First-principles data

| Crystal | Symmetry | Theory | Remark | Result |
|---|---|---|---|---|
| FeIn2Te4 | Cm | DFT-r2SCAN | the magnetic order is undecided | maximum on-site magnetic moment 3.35 μB; min(E_non-FM) − EFM -116 meV per magnetic atom |
| Mn2CoO5 | Pm, monoclinic | r2SCAN+U | - | maximum on-site magnetic moment 2.67 μB; μ_0M_s 0.00 T; min(E_non-FM) − EFM -39 meV per magnetic atom |
| Co2CrNb | P3m1, trigonal | DFT-r2SCAN | - | maximum on-site magnetic moment 3.03 μB; μ_0M_s 0.50 T; absolute value of the spin polarization at EF 41 % |
| MnLa2BaO6 | Cm, monoclinic | r2SCAN+U | the magnetic order is undecided | maximum on-site magnetic moment 2.51 μB; μ_0M_s 0.22 T; min(E_non-FM) − EFM 0.0 meV per magnetic atom |
| Sn2Ru2Fe2NbZr | P-4m2, tetragonal | r2SCAN+rVV10 | - | maximum on-site magnetic moment 2.16 μB; μ_0M_s 0.00 T; absolute value of the spin polarization at EF 0.00 %; min(E_non-FM) − EFM -162 meV per magnetic atom |
| CoZn | Pmma | DFT-r2SCAN | - | maximum on-site magnetic moment 1.79 μB; μ_0M_s 0.00 T; absolute value of the spin polarization at EF 0.00 %; min(E_non-FM) − EFM -39 meV per magnetic atom |
| RuCo3 | P63/mmc, hexagonal | DFT-r2SCAN | - | maximum on-site magnetic moment 1.94 μB; μ_0M_s 1.63 T; absolute value of the spin polarization at EF 32 %; min(E_non-FM) − EFM 19 meV per magnetic atom |
| Al8Pd4Fe3 | Pm-3m, cubic | DFT-r2SCAN | - | maximum on-site magnetic moment 2.16 μB; μ_0M_s 0.07 T; absolute value of the spin polarization at EF 12 %; min(E_non-FM) − EFM -112 meV per magnetic atom |
| V2ZrO6 | Pca21, orthorhombic | r2SCAN+U | the magnetic order is undecided | maximum on-site magnetic moment 0.84 μB; μ_0M_s 0.25 T; min(E_non-FM) − EFM 0.0 meV per magnetic atom |
| Bi2PdMn2 | C2/m, monoclinic | r2SCAN+rVV10 | - | maximum on-site magnetic moment 4.03 μB; μ_0M_s 0.88 T; absolute value of the spin polarization at EF 34 %; min(E_non-FM) − EFM 13 meV per magnetic atom |
| TiFe2Si | Pnma, orthorhombic | DFT-r2SCAN | - | maximum on-site magnetic moment 2.28 μB; μ_0M_s 0.79 T; absolute value of the spin polarization at EF 9 %; min(E_non-FM) − EFM 6 meV per magnetic atom |
| MnAuSi2 | P21/m | DFT-r2SCAN | - | maximum on-site magnetic moment 2.47 μB; μ_0M_s 0.00 T; absolute value of the spin polarization at EF 0.00 %; min(E_non-FM) − EFM -63 meV per magnetic atom |